Calculated properties

Pb2 Si3 Sn3 [P3m1], ε_biax = +0.5% in the (10-10) plane / DFT (r2SCAN) (remark: doubtful: differences from other cells or methods may come from unequal k-meshes, smearings or other settings) / lowest zone-center optical phonon frequency (negative if imaginary) 31.57 cm-1
Al2 Ba1 Ga2 O8 Sr1 [P-3] / DFT (PBEsol) / lowest zone-center optical phonon frequency (negative if imaginary) 55.57 cm-1 / mean clamped-ion dielectric constant 3.321 / n∞ (orientational average) 1.822 / ne − no -0.051
InGa3PSb2As [Pmm2], -1% uniaxial strain along [001] / DFT (PBEsol) (remark: doubtful: differences from other cells or methods may come from unequal k-meshes, smearings or other settings) / lowest zone-center optical phonon frequency (negative if imaginary) 50.13 cm-1
Co2 Ni1 Si3 [C2/m] / DFT (r2SCAN) / lowest zone-center optical phonon frequency (negative if imaginary) 180.4 cm-1
As1 F4 K1 [C2] / DFT (PBEsol) / lowest zone-center optical phonon frequency (negative if imaginary) 74.55 cm-1 / mean clamped-ion dielectric constant 2.225 / n∞ (orientational average) 1.492
Ge2 S7 Sc2 [C2/m] / MACE-MPA-0 (machine-learned potential) / lowest zone-center optical phonon frequency (negative if imaginary) -181.7 cm-1
Al1 As1 Ga2 Sb2 [P3m1], +1.5% strain applied along the [0001] axis / DFT (PBEsol) / lowest zone-center optical phonon frequency (negative if imaginary) 43.70 cm-1
Li1 P1 Sr1 [P-6m2], biaxially strained by +2.4% in the (11-20) plane, cell otherwise fixed / CHGNet 0.3.0 (machine-learned potential) / lowest zone-center optical phonon frequency (negative if imaginary) 70.95 cm-1
Pd2AuCu3 [P4/mmm] / DFT (PBEsol) / lowest zone-center optical phonon frequency (negative if imaginary) 92.11 cm-1
Hf2 N6 Ti3 Zr1 [C2/m], under an applied pressure of 12 GPa / DFT (PBEsol) / lowest zone-center optical phonon frequency (negative if imaginary) 117.3 cm-1
Rb3K3TeS2Se3 [R3], +1.5% uniaxial strain along [1-100], other dimensions held / PET-OMat-S (machine-learned potential) / lowest zone-center optical phonon frequency (negative if imaginary) 31.93 cm-1
V2Os [P-3m1], on the lattice of Nb2Os / DFT (r2SCAN) / lowest zone-center optical phonon frequency (negative if imaginary) 87.43 cm-1